Simulation summary

a 6-atom Ru cluster on W(110), unreacted with the surface
functional: RPBE
remark: the same calculation in r2SCAN+rVV10 missed its lab check
energy of the heaped or upright form less the flat-lying form: 2.57 eV

H interstitial defect in the vicinity of the monoclinic HfO₂(001)/a-SiO₂ interface, 6.3 Å into the amorphous SiO2 from interface 1, bonded to 1 O at charge +1, bonded to 1 Si at charge -1
functional: HISS
remark: one site in one model; its depth differs with its charge; the same calculation in HSE06 missed its lab check
(+1/-1) charge transition level above the VBM of monoclinic HfO₂: 4.64 eV

the gas-phase dissociative electron attachment e⁻ + WCl4Br → WCl3Br + Cl⁻
functional: ωB97M-V//ωB97X-D3(BJ)
remark: not checked against measurements
thermochemical onset at 0 K: -0.96 eV

Ir(Me-amd)(CO)2 adsorbed on Ir(111), Me-amd: N,N'-dimethylacetamidinate
functional: rev-vdW-DF2
remark: this method missed its lab check
energy of adsorption (negative = exothermic): -3.39 eV
E_form (ref. Ir(s), CH₄(g), NH₃(g), H₂O(g), H₂(g)): 5.70 eV

CH₃CH₂CH₂ adsorbate on the Si/Ti-terminated Ti₅Si₃(0001) facet
functional: rev-vdW-DF2
remark: the program warned about an electronic state
net QTAIM charge on the adsorbate: -0.65 e
work function change upon adsorption at one adsorbate per 1.44 nm²: -0.40 eV
maximum harmonic vibrational wavenumber of the adsorbate: 3017 cm⁻¹

Al(C₂H₅)₃(ads) → Al(C₂H₅)₂(ads) + C₂H₅(ads) on Al-terminated theta-CuAl₂(001)
functional: RPBE//rev-vdW-DF2
remark: this method puts whole depositions too far uphill
reaction energy E_rxn, non-interacting separate adsorbates: -0.29 eV

amorphous Ga-Zn oxide (Ga:Zn = 1:5), Zn atom (bonded to 4 O; 3.72 Å from the defect) (the higher in coupling of 2 such) at an O vacancy holding two H (charge +2; as one H on metal and a hydroxyl; the missing O was bonded to 2 Ga and 1 Zn; nearest metals Ga at 1.4 Å, Zn at 1.9 Å, Ga at 2.3 Å, Zn at 3.6 Å and Zn at 3.6 Å)
functional: LAK on r2SCAN geometries
remark: such values missed their lab check; a learned potential made the glass; includes a lasting rearrangement of the glass; the sign means little, as η is near 1
electric quadrupole interaction constant C_Q(⁶⁷Zn): -16.0 MHz

gaseous B(SiH3)2, name: bis(silyl)boron
functional: r2SCAN-D4//ωB97X-D3(BJ)
remark: not checked against measurements
vertical IE: 7.65 eV
IE_ad: 7.44 eV
VEA: 1.40 eV
AEA: 1.79 eV
negative-ion vertical detachment energy: 2.01 eV

polar orthorhombic (Pca21) ZrO2 with Si on 3.12% of the cation sites, stress-free, one quasi-random Zr31SiO64 cell
functional: GGA-PBEsol
mean static k value at fixed strain: 28.0
static relative permittivity ε_r along the long axis a at constant strain: 23.1
ε_22(0), electronic plus ionic, at fixed strain: 31.6
ε_33^S (static, polar axis c): 29.2

reaction Mo(N(CH3)2)4* → Mo(N(CH3)2)3* + N(CH3)2* on Si-terminated tetragonal MoSi2(112)
functional: r2SCAN+rVV10//rev-vdW-DF2
remark: the same calculation in rev-vdW-DF2 missed its lab check; the path may rise further; the barrier may be too low, as DFT didn't follow the whole path; only an estimate, as no saddle converged
barrier height from the adsorbed reactant to the transition state: 0.39 eV
apparent activation energy relative to the gas-phase reactant: -1.50 eV

free-standing (001) slab of polar orthorhombic (Pca21) HfO₂ with 6 cation layers, polar axis c, with 1 × (O replaced by 2 F) on each face per 26 Å² cell, faces named by its polarization as cut
functional: r2SCAN+rVV10
remark: not checked against measurements; the film left that phase as it relaxed, and what it became depends on the search
relaxation of the metal-layer spacing d_1,2 compared with the bulk crystal (first layer on the positive side of the polarization): 2.9 %
relaxation of the metal-layer spacing d_2,3 compared with the bulk crystal (first layer on the positive side of the polarization): 4.1 %
relaxation of the metal-layer spacing d_3,4 compared with the bulk crystal (first layer on the positive side of the polarization): 3.7 %
relaxation of the metal-layer spacing d_4,5 compared with the bulk crystal (first layer on the positive side of the polarization): 3.6 %
relaxation of the metal-layer spacing d_5,6 compared with the bulk crystal (first layer on the positive side of the polarization): 4.3 %

CCHCHC adsorbed on Mo(321)
functional: rev-vdW-DF2
d(C_ads–Mo_surf), shortest: 2.12 angstrom
length of the C–C bond in the adsorbed state: 1.45 angstrom
intra-adsorbate C–H bond length: 1.10 angstrom

clean (0001) facet of Ru, tetrakis(dimethylamido)hafnium adsorbed on a full inhibitor layer of chlorotrimethylsilane (bound by SiMe3Cl → SiC3H8Cl* + ½ H2; 1.9 per nm²), less one molecule per cell,, 1.57 nm² cell, gas at 10 Pa
functional: transition-state theory on rev-vdW-DF2//r2SCAN+rVV10
remark: not checked against measurements; the inhibitors move aside, over an unknown barrier; the reference layer relaxed to a lower form; with estimated vibrations
log10 of the equilibrium fractional coverage by the intact molecule at 250 °C, ignoring reactions: -3.1

the gas-phase dissociative ionization e⁻ + WBr3 → WBr2⁺ + Br + 2 e⁻
functional: CCSD(T)//ωB97X-D3(BJ)
remark: not checked against measurements
thermochemical onset at 0 K: 11.57 eV

low-density amorphous InGaZnO₄ (4.75 g/cm³), O atom (neighbours Zn at 2.05 Å (which has 4 O), In at 2.17 Å (5 O), In at 2.19 Å (3 O), In at 2.30 Å (6 O); 2.94 Å from the defect) at an O vacancy (charge 0; the missing O was bonded to 2 In and 1 Zn; nearest metals In at 1.8 Å, Zn at 2.2 Å, In at 2.5 Å, Ga at 3.3 Å and In at 3.6 Å), 1 eV broadening, energy scale calibrated to ZnO's measured peak
functional: LAK with a full core hole on r2SCAN geometries
remark: not checked against measurements; a learned potential made the glass; includes a lasting rearrangement of the glass
X-ray absorption cross-section σ at O K-edge peak 1 of 4: 1.12 Mb
O K-edge XANES peak height (absolute cross section, 2nd of 4 peaks): 0.59 Mb
O K-edge XANES peak cross-section (peak 3 of 4): 0.69 Mb
O K-edge NEXAFS peak height (absolute cross section, 4th of 4 peaks): 0.47 Mb

addition of H₂O to [SbCl₃(OH)]⁻ with loss of H⁺ to form [SbCl₃(OH)₂]²⁻ in aqueous media
functional: PBE0-D3(BJ)/SMD//B3LYP-D4 with no outer waters and a literature proton hydration energy
remark: the same calculation in ωB97M-V/SMD missed its lab check; the method's mean absolute error on like measurements is 4.1 log units
pKa value at 25 °C: 11.0

amorphous Si3N4 with 4.3 F and 4.3 NH per nm², etch step (*N)3SiF + HF(g) + H2O(g) → (*N)2SiF2 + *NH + H2O(g) (HF breaking the Si-N back bond, with H2O as the proton's relay), at the Si that starts bonded to F at 1.58, N at 1.73, N at 1.77 and N at 1.80 Å, whose 1.77 Å bond breaks, 1.16 nm² cell
functional: RPBE//r2SCAN+rVV10
remark: not checked against measurements; its edge-sharing tetrahedra may be unusually reactive; one patch of a glass that a learned potential made; one site of one small amorphous model; the surface is metastable, as it has a lower form
relative energy of the separated products (separated reactants = 0): -0.17 eV
E(adsorbed products) − E(separated reactants): -0.30 eV

amorphous In-Ga-Zn oxide (In:Ga:Zn = 2:1:1), Ga atom (bonded to 4 O; 3.66 Å from the defect) at an O vacancy holding one H (charge +1; as H on metal; the missing O was bonded to 1 In, 1 Ga and 1 Zn; nearest metals Zn at 1.7 Å, In at 2.1 Å, Ga at 2.5 Å, Ga at 3.0 Å and Zn at 3.6 Å)
functional: r²SCAN
remark: such values missed their lab check; a learned potential made the glass; includes a lasting rearrangement of the glass
quadrupole interaction constant C_Q of the ⁷¹Ga nucleus: -18.5 MHz
η (EFG): 0.88

zinc telluride in F-43m, As_Te at the (111) intrinsic stacking fault, charge -1
functional: r²SCAN
remark: not checked against measurements
dopant segregation energy at the site closest to the fault plane, taken from the side of the polar fault with the lower dopant energy, negative values meaning segregation is favored: 0.042 eV
dopant segregation energy at the most favorable site near the fault, taken from the side of the polar fault with the lower dopant energy, negative values meaning segregation is favored: 0.025 eV

In-Ga-Zn oxide (amorphous, 10:1:1 metal atomic ratio), O atom (neighbours In at 2.19 Å (which has 6 O), In at 2.20 Å (5 O), In at 2.25 Å (6 O)), defect-free, quenched sample 4, 1 eV broadening, energy scale calibrated to ZnO's measured peak
functional: r2SCAN with a full core hole
remark: such values missed their lab check; a learned potential made the glass
O K-edge onset energy (σ = 0.25 Mb): 531.06 eV
O K-edge absorption centroid position in the 528–548 eV window: 537.91 eV
O K-edge NEXAFS peak position (1st of 2): 532.8 eV
energy of the 2nd of 2 maxima in the oxygen K-edge X-ray absorption spectrum: 536.1 eV

low-cristobalite SiO₂ (101) facet terminated by single silanols at 4.9/nm², C atom (in C16H36MgN4; bonded to 3 H and C; C-C 1.52 Å; one of 8 alike) of reacted bis(N,N'-diisopropylacetamidinato)magnesium (turned into C16H36MgN4 (with H2 from the slab, on O)), coverage 0.61 per nm²
functional: HSE06 ΔSCF on r2SCAN+rVV10 geometries
remark: its lab check passed, but had no case like this; other products may be lower
C 1s core ionization energy (relative to the vacuum level of the surface with no adsorbate, calibrated using one experimental peak): 290.56 eV

Ag in Fm-3m, In-Pd pair (In on Ag's site and Pd on Ag's site), 108-site supercell, 2.79 Å apart, on lattice sites 2.90 Å apart, sharing 4 host neighbours
functional: r²SCAN
change in relaxation volume upon pair formation: 0.2 Å³
maximum displacement d_max of the host atoms: 0.04 angstrom
net Bader charge of indium: 0.51 e
minimum In-Ag distance: 2.90 angstrom
In off-site displacement: 0.08 angstrom
net Bader charge of palladium: -0.29 e

the gas-phase dissociative ionization e⁻ + YI → Y + I⁺ + 2 e⁻
functional: ωB97M-V//ωB97X-D3(BJ)
remark: not checked against measurements; includes a large, rough spin-orbit shift; an atom's spin-orbit lowering may be too small
thermochemical onset at 0 K: 13.87 eV

sapphire (alumina), hafnium–nitrogen defect pair (Hf_Al–N_O), charge 0, C1 symmetry
functional: r²SCAN
remark: the structure may be metastable in r2SCAN
average N–Al bond length over 2 bonds to the defect N: 1.852 angstrom
net spin magnetic moment: 0 Bohr magnetons

HfF4(100) with one added HfF4 unit, reaction Hf* + F* + C2H6(g) → Hf(C2H5)* + HF(g) at the added Hf atom (originally bonded to 6 F), 1.52 nm² cell
functional: rev-vdW-DF2//r2SCAN+rVV10
remark: not checked against measurements
ΔE_rxn for the ligand-uptake step: 2.34 eV

gas-phase dissociative electron attachment e⁻ + MoOCl(NMe2) → MoCl(NMe2) + O⁻
functional: B2GP-PLYP-D3(BJ)//ωB97X-D3(BJ)
remark: not checked against measurements; a ground state's spin is unsure
thermochemical onset at 0 K: 5.37 eV

gas-phase dissociative electron attachment e⁻ + HfEtCl → HfCl⁻ + C2H5
functional: B2GP-PLYP-D3(BJ)//ωB97X-D3(BJ)
remark: not checked against measurements; the spin-orbit correction may lower a closed shell slightly too much
thermochemical onset at 0 K: 2.59 eV

aluminum arsenide in F-43m, (111) coherent twin boundary, a rotation twin
functional: r²SCAN
remark: not checked against measurements
planar fault energy: 12.0 mJ/m²
unrelaxed fault energy: 12.4 mJ/m²

zinc oxide, zinc vacancy (V_Zn), net spin 2 μB at charge 0 and 1 μB at charge -1
functional: HISS
remark: such values missed their lab check
emission FWHM at 0 K for electron capture in charge state 0: 0.48 eV

platinum in Fm-3m, H–vacancy complex
functional: RPBE on rescaled r2SCAN geometries
remark: not checked against measurements; run without spin, though r2SCAN would give the crystal moments
log10 of the vacancy concentration per host atom required to trap 50% of the H at 100 °C: -6.8
log10 of the vacancy concentration per host atom required to trap 50% of the H at 400 °C: -3.7
log10 of the vacancy concentration per host atom required to trap 50% of the H at 800 °C: -2.3

Au3 Sr7 in P6₃mc, r2SCAN structure
functional: LAK
ρλ along the a axis at constant λ: 41.3 ×10⁻¹⁶ Ω m²
(ρ₀λ)_c, constant mean free path: 37.3 ×10⁻¹⁶ Ω m²
product of bulk resistivity and electron mean free path ρ_0λ (constant λ, conductivity averaged over directions): 39.9 ×10⁻¹⁶ Ω m²

calcium disilicide in R-3m, silicon interstitial (Siᵢ), in an open site, not as a dumbbell, lowest such form found
functional: r2SCAN + dilute-defect thermodynamics with r2SCAN vibrations
remark: not checked against measurements
log10 c_eq (per lattice site) at 400 °C, stoichiometric composition: -16.1
log10 of the equilibrium defect concentration per lattice site at 400 °C with 0.2 at.% excess Ca: -20.6
log10 of the equilibrium defect concentration per lattice site at 400 °C with 0.2 at.% excess Si: -13.9